Simulation summary

PBE0-D3(BJ)/SMD//B3LYP-D4 with no outer waters gives the aqueous equilibrium [Au(SO3)(H2O)]⁻ + SO3²⁻ ⇌ [Au(SO3)2]³⁻ + H2O (ligand, in any protonation state: sulfite) (remark: the same calculation in ωB97M-V/SMD missed its lab check; the method's mean absolute error on like measurements is 8.8 log units) a log10 of the binding constant at 25 °C of 17.8. ωB97M-V/C-PCM//B3LYP-D4 with no outer waters predicts that the aqueous equilibrium [Cr(H2O)6]³⁺ + NH3 ⇌ [Cr(NH3)(H2O)5]³⁺ + H2O (remark: the same calculation in ωB97M-V/SMD missed its lab check) has a log10 of the binding constant at 25 °C of 9.4. ωB97M-V/SMD//B3LYP-D4 with no outer waters predicts that the complex formation step Ni(HO2)2(H2O)4 + HO2⁻ ⇄ Ni(HO2)3(H2O)3⁻ + H2O in aqueous medium (ligand, in any protonation state: peroxide) (remark: this method missed its lab check; the method's mean absolute error on like measurements is 8.1 log units) has a log10 of the binding constant at 25 °C of 8.2 and a standard Gibbs energy of reaction at 25 °C of -46.8 kJ/mol. r2SCAN-D4/SMD//B3LYP-D4 with no outer waters gives [MnCl(H2O)5]²⁺ + Cl⁻ = [MnCl2(H2O)4]⁺ + H2O in aqueous solution (remark: the same calculation in ωB97M-V/SMD missed its lab check; the method's mean absolute error on like measurements is 8.8 log units) a log10 of the binding constant at 25 °C of 13.9.